First-principles data

Q: What does B3LYP-D4/C-PCM give for the first intermediate in the aqueous oxidation of the Ge-Ge bond of GeH(GeH3)(OH)-GeH3 (a cluster model of germanium) by H2SO5 (3 further explicit waters, etchant at 1 mol/L, its parts already together, multistep oxidation; at this point: adduct)?
A: The distance between the central Ge and the leaving Ge is 2.441 Å.

Task: estimate the B3LYP-D4/C-PCM result for the fourth transition state in the aqueous cleavage of the Ge-Ge bond of Ge(OH)2F-GeH3 (a cluster model of germanium) by HF2⁻ (3 further explicit waters, etchant at 1 mol/L, associative path; at this point: H transfer).
Answer: distance between the central Ge and the leaving Ge 4.322 Å and imaginary frequency magnitude 712 cm-1

Q: What does B3LYP-D4/C-PCM give for the first transition state in the aqueous cleavage of the Ge-Ge bond of Ge(GeH3)(OH)2-GeH3 (a cluster model of germanium) by HF2⁻ (6 further explicit waters, etchant at 1 mol/L, associative path; at this point: Ge-F forms and 2 H transfers)?
A: The distance between the central Ge and the leaving Ge is 2.435 Å, the imaginary frequency magnitude is 669 cm-1, the incipient Ge–F bond length is 2.620 Å and the ∠(incoming group···central atom–leaving group) is 76 degrees.

Task: estimate the B3LYP-D4/C-PCM result for the first intermediate in the aqueous cleavage of the Ge-Ge bond of GeH(OH)2-GeH3 (a cluster model of germanium) by NH2O⁻ (3 further explicit waters, etchant at 1 mol/L, associative path; at this point: adduct).
Answer: distance between the central Ge and the leaving Ge 2.439 Å

Q: What does B3LYP-D4/C-PCM give for the third transition state in the aqueous cleavage of the Ge-Ge bond of Ge(OGeH3)2(GeH3)-GeH3 (a cluster model of germanium under its native oxide) by water (3 further explicit waters, in pure water, associative path; at this point: H transfer)?
A: The distance between the central Ge and the leaving Ge is 4.258 Å and the imaginary frequency magnitude is 825 cm-1.

Q: What does B3LYP-D4/C-PCM give for the intermediate in the aqueous oxidation of the Ge-Ge bond of GeH(OH)2-GeH3 (a cluster model of germanium) by H2O2 with NH3 (3 further explicit waters, etchant at 1 mol/L, its parts already together, multistep oxidation; at this point: adduct)?
A: The distance between the central Ge and the leaving Ge is 2.450 Å.